At the r²SCAN+rVV10 level, zincblende RuC (no spin) shows a mass per unit volume of 8.13 g/cc and a cohesive energy Ec of 6.81 eV atom⁻¹.

At the r2SCAN meta-GGA level, cubic ScTi3N3 in Pm-3m shows a mass per unit volume of 4.81 g/cc, an energy above the lowest-energy combination of other phases of 131 meV atom⁻¹ and an electronic density of states at the Fermi level N(EF) of 0.64 per eV per atom.

According to r2SCAN meta-GGA, cubic Ho4NiGa12 in Im-3m has a mass per unit volume of 8.50 g/cc, an energy above the lowest-energy combination of other phases of 7 meV atom⁻¹ and an electronic density of states at the Fermi level N(EF) of 0.17 per eV per atom.

According to r2SCAN meta-GGA, rhombohedral Ti2B2N in R-3m has a mass per unit volume of 4.88 g/cc, an energy above the lowest-energy combination of other phases of 72 meV atom⁻¹, a cohesive energy Ec of 6.68 eV atom⁻¹ and an electronic density of states at the Fermi level N(EF) of 0.34 per eV per atom.

According to r2SCAN meta-GGA, LiB in P63/mmc has a mass per unit volume of 1.36 g/cc, an energy above the lowest-energy combination of other phases of 22 meV atom⁻¹, a cohesive energy Ec of 4.10 eV atom⁻¹ and an electronic density of states at the Fermi level N(EF) of 0.17 per eV per atom.

At the r²SCAN+rVV10 level, tetragonal Be2SiC2 in P-4m2 shows a mass per unit volume of 2.88 g/cc, an energy above the lowest-energy combination of other phases of 241 meV atom⁻¹ and a cohesive energy Ec of 5.67 eV atom⁻¹.

According to r2SCAN meta-GGA, orthorhombic PdSe2 in Pbca has a mass per unit volume of 6.34 g/cc, an energy above the lowest-energy combination of other phases of -41 meV atom⁻¹ and a cohesive energy Ec of 3.38 eV atom⁻¹. As measured, it has a density of 6.77 g/cm³ (distorted pyrite-type orthorhombic).

According to r²SCAN+U, monoclinic Rb6MnInO6 in P2/m has a mass per unit volume of 4.18 g/cc and an energy above the lowest-energy combination of other phases of 64 meV atom⁻¹.

At the r2SCAN meta-GGA level, cubic HfBi in P213 shows a mass per unit volume of 13.48 g/cc, an energy above the lowest-energy combination of other phases of 23 meV atom⁻¹, a cohesive energy Ec of 4.55 eV atom⁻¹ and an electronic density of states at the Fermi level N(EF) of 0.42 per eV per atom.

At the r²SCAN+U level, rhombohedral NaCaFe6Ti7TaO24 in R3 shows a mass per unit volume of 5.12 g/cc and an energy above the lowest-energy combination of other phases of 34 meV atom⁻¹.

According to r2SCAN meta-GGA, tetragonal TaNb2O3 in P4/mmm has a mass per unit volume of 9.20 g/cc, an energy above the lowest-energy combination of other phases of 5 meV atom⁻¹, a cohesive energy Ec of 7.09 eV atom⁻¹ and an electronic density of states at the Fermi level N(EF) of 0.32 per eV per atom.

At the r2SCAN meta-GGA level, orthorhombic Na3Fe2CoAs3 in Pmmn shows a mass per unit volume of 4.60 g/cc, an energy above the lowest-energy combination of other phases of 27 meV atom⁻¹ and a cohesive energy Ec of 3.26 eV atom⁻¹.